First-principles data

We ran DFT (r2SCAN) on DyPaO4 (dysprosium protactinium oxide) [P4/mmm] and found that its κ_lat along the a axis at 300 K from the phonon Boltzmann equation in r2SCAN is 12.00 W/m-K, its b-axis lattice thermal conductivity at 300 K from the Boltzmann transport equation with r2SCAN is 12.00 W/m-K, its κL,c(300 K) from DFT (r2SCAN) + phonon BTE is 9.73 W/m-K, its MFP below which phonons contribute 50% of κ_lat at 300 K (r²SCAN, BTE) is 13.8 nm, its r2SCAN-BTE orientationally averaged lattice thermal conductivity at 300 K in the isotopically pure limit is 11.26 W/m-K and its 4ph share of heat-carrying phonon scattering at T = 300 K in r2SCAN is 3.7 %. We ran DFT (r2SCAN) on ZnBe3Te4 (zinc beryllium telluride) [P-43m] and found that its κ_lat along the a axis at 300 K from the phonon Boltzmann equation in r2SCAN is 24.18 W/m-K, its b-axis lattice thermal conductivity at 300 K from the Boltzmann transport equation with r2SCAN is 24.18 W/m-K, its κL,c(300 K) from DFT (r2SCAN) + phonon BTE is 24.18 W/m-K, its MFP below which phonons contribute 50% of κ_lat at 300 K (r²SCAN, BTE) is 140.9 nm, its r2SCAN-BTE orientationally averaged lattice thermal conductivity at 300 K in the isotopically pure limit is 27.29 W/m-K and its four-phonon contribution to the total scattering rate of heat-carrying phonons at 300 K (BTE, r2SCAN) is 8.3 %. When CsZnAuSe2 (cesium zinc gold selenide) [Cmme] is calculated with DFT (r2SCAN), the κ_lat along the a axis at 300 K from the phonon Boltzmann equation in r2SCAN is 0.90 W/m-K, the b-axis lattice thermal conductivity at 300 K from the Boltzmann transport equation with r2SCAN is 0.35 W/m-K, the κL,c(300 K) from DFT (r2SCAN) + phonon BTE is 0.92 W/m-K, the MFP below which phonons contribute 50% of κ_lat at 300 K (r²SCAN, BTE) is 8.2 nm, the r2SCAN-BTE orientationally averaged lattice thermal conductivity at 300 K in the isotopically pure limit is 0.73 W/m-K and the four-phonon contribution to the total scattering rate of heat-carrying phonons at 300 K (BTE, r2SCAN) is 20.0 %. When HfOS (hafnium oxysulfide) [P213] is calculated with DFT (r2SCAN), the κ_lat along the a axis at 300 K from the phonon Boltzmann equation in r2SCAN is 9.01 W/m-K, the b-axis lattice thermal conductivity at 300 K from the Boltzmann transport equation with r2SCAN is 9.01 W/m-K, the κL,c(300 K) from DFT (r2SCAN) + phonon BTE is 9.01 W/m-K, the MFP below which phonons contribute 50% of κ_lat at 300 K (r²SCAN, BTE) is 56.2 nm, the r2SCAN-BTE orientationally averaged lattice thermal conductivity at 300 K in the isotopically pure limit is 9.09 W/m-K and the four-phonon contribution to the total scattering rate of heat-carrying phonons at 300 K (BTE, r2SCAN) is 2.4 %.